DFT results

r2SCAN+D3(BJ)-ATM predicts that Sn4S3Se5 (Cm) (remark: doubtful) has a mh* (harmonic average over directions) of 0.864 mₑ.
DFT-PBEsol gives monoclinic InGaSeTe (Cm, monoclinic) a volume per atom of 24 Å3/atom.
As measured, AgF2 (orthorhombic, Pbca) has a density of 5.942 g/cm³. PBE+D3(BJ) predicts that tetragonal AgF₂ (P4₂/mnm, tetragonal) has a ρ of 5.388 g/cc, a ⟨dNN⟩ of 2.071 Å, a lattice parameter along the a axis of 5.023 Å, a lattice parameter c of 3.563 Å and a shortest Ag–X distance (X any atom) of 2.071 Å.
PBE+D3(BJ) gives orthorhombic Sb₂SSeI₂ (Pmn2₁, orthorhombic) a calculated Eg^dir of 1.506 eV.
In the lab, Si (Fd-3m) shows a band gap of 1.1 eV (diamond structure, 0 K). rVV10 predicts that diamond cubic Si has a calculated electronic band gap of 0.7 eV.
SevenNet-l3i5 (machine-learned potential) predicts that tetragonal Nb₂AlCN₂ (I4mm, tetragonal) has a frequency of the lowest Γ-point optical mode (negative values denote imaginary frequencies) of 71.89 1/cm.
SCAN gives NbNi3 (Pm-3m) a magnetic moment of 0.2 μ_B/atom.
vdW-DF-C09 gives orthorhombic CdBeH₂F₂ (Cmmm, orthorhombic) a mh* (harmonic average over directions) of 1.066 mₑ.